C12H16N6Zn (space group Fddd) was studied in r²SCAN+rVV10, where its Vzz at the Zn nucleus equals 10.1 ×10²¹ V/m², its zinc electric field gradient (EFG) asymmetry parameter equals 0.40, its magnitude of the Zn quadrupole coupling constant equals 29.7 MHz and its highest NQR transition frequency for Zn equals 8.64 MHz.
MnSbO4 (space group Cmmm) was studied in r²SCAN+U, where its Vzz at the Mn nucleus equals 4.71 ×10²¹ V/m², its manganese electric field gradient (EFG) asymmetry parameter equals 0.75, its magnitude of the Mn quadrupole coupling constant equals 37.6 MHz, its highest NQR transition frequency for Mn equals 10.4 MHz, its Vzz at the Sb nucleus equals -7.38 ×10²¹ V/m² and its antimony electric field gradient (EFG) asymmetry parameter equals 0.23.